B3LYP-D4/C-PCM predicts that the second transition state in the aqueous cleavage of the Si-O bond of SiF3-OTi(OH)3 (a cluster model of a silicate of Ti) by HF (3 further explicit waters, etchant at 1 mol/L, associative path; at this point: 2 H transfers) has a distance between the central Si and the leaving O of 1.650 Å and a magnitude of the imaginary vibrational frequency of 336 1/cm.